Calculated properties

compound, space group, system, theory, remark, result
ErMo15C8, Cm, -, DFT-r2SCAN, -, density 9.24 g/cm3; energy above the convex hull of competing phases 54 meV atom⁻¹; DOS at EF 0.53 per eV per atom
monoclinic Mo3Te2O15, "Cc, No. 9", -, DFT-HSE06, -, calculated minimum direct band gap 2.90 eV
trigonal CaLaLuO2F4, "P3m1, No. 156", -, DFT-r2SCAN, -, density 6.15 g/cm3; atomisation energy per atom 6.28 eV per atom
TaO(AsO4), Cmc21, -, DFT-HSE06, -, magnetization M 0.00 μB/atom
Ba2B2O5, P21/c, -, DFT-r2SCAN, -, calculated minimum direct band gap 4.68 eV
Ba2CuWO6, I4/mmm, "neutral O vacancy, O-rich", DFT-r2SCAN, -, defect formation enthalpy ΔHf 3.21 eV
MoFe7As16, P2/m, -, DFT-r2SCAN, -, density 7.35 g/cm3; energy above the convex hull of competing phases 39 meV atom⁻¹; atomisation energy per atom 3.62 eV per atom; DOS at EF 0.11 per eV per atom
tetragonal Na2Zn7Sn2As8, "P42/nmc, No. 137", -, r2SCAN+rVV10, -, volume 22.0 Å^3/atom
monoclinic Cs2Cd2O3, "C2/m, No. 12", -, r2SCANh, -, volume 22.0 Å^3/atom
CsTeO2F, P21/c, -, DFT-HSE06, -, calculated minimum direct band gap 5.19 eV; calculated band gap with SOC 5.09 eV
MgZnS2, I-42d, -, DFT-r2SCAN, -, energy separation to the next conduction band at the CBM 0.55 eV; closest approach in energy of the top valence band to the next lower band around the VBM 0.00 eV; mh* along the lightest direction 1.11 m0; maximum eigenvalue of the hole effective-mass tensor 1.16 m0; splitting between the spin-up and spin-down valence band maxima 0.00 eV; separation ΔE between the top valence band and the next lower band at the hole band edge 0.01 eV
tetragonal KPb14RuO16, "P4mm, No. 99", (102) slab, r2SCAN+rVV10, -, surface energy γ 0.46 J m-2
monoclinic Bi2O5, "C2/c, No. 15", -, DFT-HSE06, -, calculated band gap 0.60 eV
rhombohedral TiNb15Co16Ge12Si4, "R3m, No. 160", "(10-11) slab, no spin", DFT-r2SCAN, -, surface energy γ 2.56 J m-2
orthorhombic Ce7Y2Pt2Pa2O24, "Immm, No. 71", (123) slab, DFT-r2SCAN, with the H2O split, H2O adsorption energy at a metal or metalloid cation site -2.00 eV; adsorption energy difference (H2O minus NH3) at a metal or metalloid cation site 0.40 eV
cubic BiIn3O6, "Ia-3, No. 206", carriers: electrons, DFT-HSE06, -, HSE06 electron effective mass along the lightest direction 1.11 m0; effective mass m* of electrons along the axis of largest mass from the HSE06 hybrid functional 1.11 m0; assured conduction-band density of states effective mass at the HSE06 level 1.07 m0; HSE06 Fermi surface complexity factor for electrons 1; assured HSE06 conduction-band complexity factor 1; minimum vertical separation between the two lowest conduction bands near the CBM (HSE06) 0.78 eV